Simulation summary

[r²SCAN] (31-1)-oriented monoclinic PdP2 surface [C2/c]: surface energy γ = 1.3 J m⁻²
[r²SCAN] La2CrO6 [C2/c], (20-1) surface, no spin: surface energy γ = 0.6 J m⁻²